First-principles data

compound, symmetry, system, theory, remark, result
rhombohedral indium gallium phosphide In₃Ga₄P₇, "R3m, No. 160", "neutral P-on-Ga antisite (site 1 of 4), supercell size: 42 atoms", r²SCAN, -, average outward movement of the atoms coordinating the defect site 0.047 Å; maximum host-atom displacement 0.164 Å
trigonal nickel gold antimonide NiAu₂Sb₆, "P3̄1m, No. 162", "neutral Au-site vacancy, 27-atom simulation cell, with respect to the elemental phases", r2SCAN+SOC, doubtful: it includes the strain energy of another functional's geometry, E_form 0.91 eV
BaCN2, R-3c, "Pb substituting for Ba, 1 in 12", r2SCAN0, -, computed maximum gap around the Fermi energy 4.193 eV; computed HOMO-LUMO energy gap ΔEHL 4.193 eV
rhombohedral Pd-Ni compound PdNi₆, "R3̄m, No. 166", -, r²SCAN, -, DOS near EF (about ±0.4 eV) 1.195 states/eV per atom; spin polarization near the Fermi level -74.50 %; highest spin moment of any atom 0.802 μ_B
MgCu5, F-43m, "Zn substituting for Mg, 1 in 4", SevenNet-l3i5 (machine-learned potential), -, substitution energy E_sub 0.54 eV
orthorhombic Ca-Au-Zn compound CaAu₂Zn₅, "Immm, No. 71", "(100) facet, film 9.5 angstroms in thickness", r2SCAN+SOC, -, electron work function 3.82 eV
orthorhombic V-W-Mo compound V₆WMo, "Amm2, No. 38", "substitutional Ta impurity at the Mo site, substitution level 1/4", r²SCAN, -, DOS near EF (about ±0.4 eV) 1.273 states/eV per atom
PtNi3Al4, I4/mmm, "(100) surface, 4.1 Å film", HISS, -, electron work function 4.91 eV
tetragonal MnNSiY, "P4/nmm, No. 129", "(100) facet, film 7.2 angstroms in thickness", LDA, -, DOS near EF (about ±0.2 eV) 0.520 states/eV per atom; spin polarization near the Fermi level -12.34 %; highest spin moment of any atom 2.952 μ_B
rhombohedral Ta-Cr compound Ta₇Cr, "R3̄m, No. 166", -, r²SCAN, -, unit-cell parameter a 9.172 Å; cell length c 11.38 Å
Fe2Co2Al7, C2/m, "(010) surface, 7.4 Å film", HSE06, -, magnetization M 0.64 Bohr magnetons per atom
barium zinc germanide Ba₃Zn₂Ge₄, -, "slab model of the (110) surface, around 8 Å in thickness, indices relative to the ordered structure's axes, outermost Zn exchanged for Hg", r²SCAN, -, electron work function 2.84 eV
FrCoF3, P63/mmc, "neutral Fr vacancy, 30-atom cell", r2SCAN+rVV10, -, net spin magnetization integrated over the cell 19 μ_B; highest spin moment of any atom 2.781 μ_B
orthorhombic Ta-Nb-Pt compound TaNbPt₄, "Cmmm, No. 65", -, r²SCAN, -, DOS near EF (about ±0.4 eV) 0.389 states/eV per atom; energy relative to the composition-weighted average of TaPt₂ and NbPt₂ in their I4/mmm forms 0.010 meV atom⁻¹
monoclinic Hf-Pt compound HfPt₇, "C2/m, No. 12", "neutral interstitial N atom, Pt-rich environment, 32 atoms per supercell", HSE06, doubtful: it includes the strain energy of another functional's geometry, E_form 3.31 eV
NbIr7, Fm-3m, "Ru substituting for Ir (next to 12 Ir), 1 in 28", HISS, -, DOS near EF (about ±0.4 eV) 0.496 states/eV per atom
Zr2PtGe2, C2/m, "(001) surface, 17.4 Å film", r²SCAN, -, electron work function 3.71 eV
CsSnSbBr6, P312, -, PET-OMAD-S (machine-learned potential), -, volume 42.1 Å3/atom
triclinic Pb₂S₃Sn₂Te, "P1̄, No. 2", -, HISS, doubtful, effective mass of electrons 0.13 mₑ
tetragonal Ag-Al-Sn compound Ag₁₂AlSn₃, "P4/mmm, No. 123", -, optB86b-vdW, doubtful: it includes the strain energy of another functional's geometry, formation energy from the elements -0.02 eV/atom
tetragonal calcium tantalum germanide CaTaGe, "P4/nmm, No. 129", -, HSE06, -, DOS near EF (about ±0.4 eV) 0.444 states/eV per atom
hexagonal Li-Ba-Bi compound LiBaBi, "P6₃/mmc, No. 194", "substitutional Sn impurity at the Bi site, substitution level 1/8", r²SCAN, -, unit-cell parameter a 5.021 Å; cell length c 9.235 Å; relative variation of the volume per atom -0.057 %
monoclinic zirconium titanium tin telluride ZrTiSn₂Te₈, "Cm, No. 8", -, r2SCAN+rVV10, -, crystal density 6.177 g/cm^3; average nearest-neighbour interatomic distance 2.821 Å; unit-cell parameter a 16.38 Å; b-axis lattice constant 4.031 Å; cell length c 11.38 Å; interaxial angle β in the conventional cell 90.32 °
1T-VS2, P-3m1, "Ti substituting for V, 1 in 9", PBEsol+DMFT, -, max. long-lived d moment (PM state) 0.492 μ_B; largest instantaneous d-shell magnetic moment 1.850 μ_B
InSb, P3m1, "Er substituting for In, 1 in 18", PBEsol, -, unit-cell parameter a 4.618 Å; cell length c 7.596 Å; average of the 4 shortest interatomic distances from the doping site 2.971 Å; relative variation of the volume per atom 1.077 %
tetragonal beryllium silver tin sulfide BeAg₂SnS₄, "I4̄2m, No. 121", "(100) facet, film 5.2 angstroms in thickness", mBEEF, -, conduction band minimum below the vacuum level 4.75 eV
orthorhombic calcium silver bismuth antimonide Ca₂Ag₂BiSb, "Pmc2₁, No. 26", -, r²SCAN, -, volume 25.8 Å3/atom
hexagonal Yb-Hg-Sn compound YbHgSn, "P6₃mc, No. 186", "(112̄0) facet, film 9.6 angstroms in thickness", HSEsol, "doubtful: the cells may differ in a second way, such as a distortion that only some of them made, so their differences needn't come from the stated change", electron work function 4.13 eV
monoclinic Ag-Zn-Ga compound Ag₄Zn₂Ga₅, "C2/m, No. 12", "(001) facet, film 12.6 angstroms in thickness", PBEsol, -, electron work function 4.51 eV
trigonal Ge₂SiSn, "P3m1, No. 156", "substitutional Al impurity at the Sn site (site 1 of 4), substitution level 1/12", PBEsol, -, computed HOMO-LUMO energy gap ΔEHL 0.000 eV
tetragonal Mn-Pd compound MnPd₄, "I4/m, No. 87", "(110) facet, film 8.6 angstroms in thickness", HSE06, not the ground state, DOS near EF (about ±0.2 eV) 0.432 states/eV per atom; spin polarization near the Fermi level -55.47 %; highest spin moment of any atom 4.487 μ_B
rhombohedral Ni-Sn-Bi compound NiSnBi, "R3̄m, No. 166", -, PBEsol, without LO-TO splitting, maximum zone-center phonon frequency (no LO-TO splitting) 205 cm-1